- amorphous SiO2 with 4.1 OH per nm², reaction [C2H3O2]* + Ru(cymene)(chd) → [C2H3O2]Ru(cymene)* + chd (Ru(cymene)(chd) = (1,3-cyclohexadiene)(p-cymene)ruthenium) at a full inhibitor layer of acetic acid (bound by AcOH + OH* → C2H3O2* + H2O; 3.4 per nm²), 1.45 nm² cell, gas at 10 Pa: transition-state theory on HSE06-D3(BJ)//r²SCAN+rVV10 (remark: not checked against measurements; from a constrained structure, not a true saddle; one patch of a glass that a learned potential made; the products lie above the transition state; the slab has a lower form; with estimated vibrations) Arrhenius activation energy of the reaction from the adsorbed state (250 °C) 3.17 eV, log10 of the rate constant of the reaction from the adsorbed state in s⁻¹ (250 °C) -18.3, log10 of the reaction probability per collision (250 °C) -32.6
- an adatom of Pd on free-standing monolayer InSe: hybrid DFT (HSE06) (remark: the carrier is lower when delocalised; such values missed their lab check) transition level above valence band (0/-1) 2.66 eV, transition level below conduction band (0/-1) -0.39 eV, transition level relative to the vacuum level (0/-1) -3.78 eV
- Si(100)-(2×1), with one Cl on each dimer atom, etch step (*Ge)2(*SiCl)SiCl + HCl(g) → (*Ge)(*SiCl)SiCl2 + *GeH (HCl breaking the Si-Ge back bond; Ge in place of two of the site's Si neighbours), 1.18 nm² cell: transition-state theory on HSE06-D3(BJ)//r²SCAN+rVV10 (remark: r2SCAN+rVV10 missed its lab check on barriers) log10 of the rate of crossing the barrier in s⁻¹ (from the gas at 1 Torr, per free site, 25 °C) -23.5, log10 of the rate of crossing the barrier in s⁻¹ (from the gas at 1 Torr, per free site, 250 °C) -12.2, log10 of the rate of crossing the barrier in s⁻¹ (from the gas at 1 Torr, per free site, 600 °C) -6.0, log10 of the rate constant of crossing the barrier in s⁻¹ (from the adsorbed state, 25 °C) -17.4, log10 of the rate constant of crossing the barrier in s⁻¹ (from the adsorbed state, 250 °C) -5.3
- SiMe3F adsorbed on hydroxylated monoclinic HfO2(-111), with 2.3 terminal OH and 2.3 bridging OH per nm², coverage 0.76 per nm², reacted: split into SiC3H9 (on O) and F (on Hf), 1 Si-F bond opened: RPBE-D3//r²SCAN+rVV10 (remark: not checked against measurements; other products may be lower) reactive adsorption energy from the gas (negative if exothermic) -1.16 eV